Calculations on a neutral Sb vacancy defect in As2 Ga2 In1 Sb1 (space group P3m1) (24 atoms/cell) with PBE+D3 (remark: doubtful) yield a N(E) within ~0.4 eV of E_F of 0.139 states/eV per atom.
Calculations on the (101) surface of ordered Pb2Si0.5Ge0.5 (space group P4/mmm) (12.4 Å slab) with PW91 yield a N(E) within ~0.2 eV of E_F of 0.530 states/eV per atom.
Calculations on As3 Ga3 In1 Sb1 (space group Cm) with WC (remark: doubtful: it includes the strain energy of another functional's geometry) yield a formation energy per atom of -0.21 eV atom⁻¹.
With optB88-vdW, we obtain for SnPtSe4 (space group P2/m) an atomic volume of 24.7 Å³/atom.
With PBEsol, we obtain for the (001) surface of Ge2 Si4 Ta3 (space group C222) (13.2 Å slab) a surface formation energy of 2.63 J m⁻².
Calculations on a neutral Mo vacancy defect (site 1 of 2) in C3 Mo1 Si2 (space group P3m1) (48-atom supercell, elemental reference states) with LDA (remark: doubtful: it includes the strain energy of another functional's geometry) yield an E_f of 3.40 eV.
Calculations on a neutral Ti vacancy defect (12-fold site) in Te4 Ti5 (space group I4/m) (Te-rich environment, 27 atoms per supercell) with PBE yield an E_f of 0.23 eV.
Calculations on the (111) surface of L12 Pd3Sn (space group Pm-3m) (13.8 Å slab) with SCAN (remark: doubtful: it includes the strain energy of another functional's geometry) yield a surface formation energy of 1.32 J m⁻².